Compound; Space group; System; expt.; Functional; Remark; Result
Ba1 O6 Sr1 Zr2; Imm2, No. 44; -; -; GGA-PBE; -; "unit cell dimension a 5.928 angstrom; cell parameter along the b axis 8.338 angstrom; lattice parameter c 5.934 angstrom; volumetric mass density 5.699 g/cm3; mean nearest-neighbour (NN) spacing 2.216 angstrom; shortest Ba nearest-neighbour distance 2.687 angstrom"
KAsF6; R-3; -; -; r²SCAN+rVV10; -; effective mass of electrons 0.88 m_e
Cr1 Mo1 S2 Se2; P3m1, No. 156; biaxial ε_∥ = +1.2%, (0001) plane; -; rev-vdW-DF2; -; (0001) out-of-plane strain -1.335 %
bismuth telluride (Bi2Te3); R-3m, No. 166; -; band gap = 0.13 eV (298 K); GGA-PBE; -; calculated energy band gap 0.26 eV
Ge5Si3; P3m1; +1% biaxial strain in the (0001) plane; -; AM05; -; "total energy per atom referenced to zero strain 2.536 meV/atom; ⟨σ_∥⟩ (tension positive) 1.821 GPa"
Al1 N2 Y1; P4/mmm, No. 123; -; -; MACE-MPA-0 (machine-learned potential); -; lowest ω_opt(Γ) (< 0 if imaginary) -346.2 cm⁻¹
Pb2 S1 Se1; -; atomically thin sheet, strained +1% along both in-plane axes; -; GGA-PBEsol; -; calculated smallest direct gap 1.329 eV
Y4BiAsO4; C2/m; -3% uniaxial strain along [010]; -; GGA-PBEsol; -; "unit cell dimension a 13.55 angstrom; cell parameter along the b axis 3.695 angstrom; lattice parameter c 7.672 angstrom; volumetric mass density 6.321 g/cm3; mean nearest-neighbour (NN) spacing 2.424 angstrom; shortest As nearest-neighbour distance 3.350 angstrom"
HfTiO4; I-4m2; -; -; GGA-PBEsol; doubtful; lowest ω_opt(Γ) (< 0 if imaginary) -123.6 cm⁻¹
CuAgCl2; P-4m2; at 3 GPa; -; GGA-PBEsol; without LO-TO splitting; highest-frequency Γ mode without LO–TO splitting 267 cm⁻¹
Ga6 Lu1 N8 Sc1; C2/m, No. 12; -; -; r²SCAN; doubtful: the gap is so narrow that the bands may be inverted; effective mass of electrons 0.20 m_e
Mg1 Te4 Zn3; Amm2, No. 38; biaxial ε_∥ = +1.5%, (001) plane; -; r²SCAN; -; "unit cell dimension a 4.445 angstrom; cell parameter along the b axis 8.904 angstrom; lattice parameter c 12.21 angstrom; volumetric mass density 5.026 g/cm3; mean nearest-neighbour (NN) spacing 2.676 angstrom; shortest Zn nearest-neighbour distance 2.653 angstrom"
O1 S1 V1; Cmmm, No. 65; -; -; GGA-PBEsol; -; "D(E) averaged from about 0.2 eV below to about 0.2 eV above E_F 0.539 states/eV per atom; spin polarisation in the vicinity of the Fermi level 38.04 %; largest on-site spin moment 1.195 Bohr magnetons"
Ge1 Si9; Cm, No. 8; ε_[010] = +2%, uniaxial; -; GGA-PBEsol; -; calculated energy band gap 0.25 eV
Cr3Se4; -; sheet; -; PW91; -; vacuum work function 5.07 eV
Al2 Ga1 In3 N6; P3m1, No. 156; biaxial ε_∥ = +1%, (10-10) plane; -; PET-OMat-S (machine-learned potential); -; mean atomic volume 13.6 Å3/atom
Al2 Ba1 Hf1 O6; I-42m, No. 121; -; -; r²SCAN; doubtful: it includes the strain energy of another functional's geometry; E_form -3.20 eV per atom
Au1 Mg1 Pt4; P-6, No. 174; -; -; LAK; doubtful: it includes the strain energy of another functional's geometry; E_form -0.28 eV per atom
Ag1 Au1 Bi2 K4; C2/m, No. 12; biaxial ε_∥ = -0.5%, (100) plane; -; r²SCAN; -; "harmonic average of the effective mass of holes over crystal directions 1.276 m_e; total energy per atom referenced to zero strain 0.164 meV/atom; ⟨σ_∥⟩ (tension positive) -0.130 GPa"
Au10 Ba1 Sr1; P6/mmm, No. 191; ε_[0001] = +1.6%, uniaxial; -; PBEsol+D3(BJ); -; D(E) averaged from about 0.4 eV below to about 0.4 eV above E_F 0.350 states/eV per atom
Au3 Cd1; Pm-3m, No. 221; -; -; r²SCAN; -; D(E) averaged from about 0.2 eV below to about 0.2 eV above E_F 0.298 states/eV per atom
Ca4 Mg7 Zn1; Amm2, No. 38; biaxial ε_∥ = +1%, (001) plane; -; MACE-MPA-0 (machine-learned potential); -; "total energy per atom referenced to zero strain 1.040 meV/atom; ⟨σ_∥⟩ (tension positive) 0.602 GPa"
MgCdZnS3; P3m1; -; -; GGA-PBEsol; -; "elastic constant C13 44.55 GPa; elastic constant C33 112.5 GPa; elastic constant C44 17.04 GPa; ν_H 0.354; speed of sound (longitudinal, polycrystalline) 4.970 km s⁻¹; polycrystalline transverse sound velocity 2.365 km s⁻¹"
C2 Ge1 Sn3; I-4m2, No. 119; ε_[110] = -2%, uniaxial; -; r²SCAN; -; calculated energy band gap 0.00 eV